We ran LC-ωPBE-D3(BJ)/SMD//B3LYP-D4 on the aqueous cleavage of the Si-O bond of Si(OSiH3)(CH3)2-OSiH3 (a cluster model of a low-k organosilicate) by HF2⁻ with NH4⁺ (3 further explicit waters, etchant at 1 mol/L, its parts already together, associative path) (remark: this method missed its lab check; the change with temperature is unreliable) and found that its log10 of the per-bond transition state theory rate in s⁻¹ at 80 °C with 1 M preformed etchant complex is -1.0.
We ran HSE06 on a Si vacancy near the interface of nitrided SiO2 on the polar faces of 4H-SiC (3.8 Å into the 4H-SiC from interface 2, the C face, (000-1), of 4H-SiC against nitrided SiO2, at a site bonded to 4 C) (remark: one site in one model; the defect moves or rebonds away from this site; its rebonding leaves an atom further out short of a bond; this method missed its lab check; includes rebonding) and found that its mass-weighted distortion ΔQ (+1/-1) is 9.8 amu^½ Å.
When the aqueous cleavage of the Sn-O bond of Sn(OH)3-OSn(OH)2CH3 (a cluster model of a tin-oxo resist) by HF with H3O⁺ (pathway via initial coordination of the entering group to the metal, an alternative to the lowest one located, 3 additional explicit waters, preassembled etchant at 1 mol/L) is calculated with PBE0-D3(BJ)/SMD//B3LYP-D4 (remark: this method missed its lab check; the metal has fewer neighbors than in many solids, so may react far more easily than its film; the metal may hold too few waters; ωB97M-V's barriers on metals are below measured ones; forms with a further bridge, which can be much lower, were left out), the Gibbs free energy barrier at 25 °C (largest rise from the reactants or any preceding minimum) is 39.5 kJ/mol.
When a Ga atom (bonded to 4 O; to 5 O without the defect; 2.22 Å from the defect) at an O vacancy holding one H (charge +1; as H on metal; the missing O was bonded to 3 Ga; nearest metals Ga at 1.9 Å, Ga at 2.2 Å, Ga at 2.5 Å, Ga at 3.4 Å and Ga at 3.4 Å) in In-Ga-O in the amorphous phase (In:Ga at. ratio 1:5) is calculated with r²SCAN (remark: not checked against measurements; a learned potential made the glass; includes a lasting rearrangement of the glass; without the cell's charged background, about 0.2 eV higher per unit of positive charge; with the core hole its sign may differ), the initial-state Ga 1s core-level binding energy shift relative to the Ga average in the defect-free film is 0.31 eV and the Ga 1s binding energy shift without final-state effects, relative to the same atom in the absence of the defect is 0.46 eV.